Calculated properties

MgLaAgSi2 (space group I-4m2, tetragonal) by PBEsol+D3 → computed band gap 0.0 eV
AgInSn3 (space group C2/m, monoclinic) by v2-sregTM → DOS within ~0.2 eV of E_F 0.478 states/eV per atom
Mn4AlSnC2 (space group P-6m2, hexagonal), neutral Al monovacancy (V_Al), 32-atom host supercell, chemical potentials taken from the elemental phases by r²SCAN+rVV10 (remark: not the ground state) → defect formation enthalpy ΔH_f 2.3 eV
TiHf6Zr2 (space group Amm2, orthorhombic) by PBEsol → atomic volume 21 Å3/atom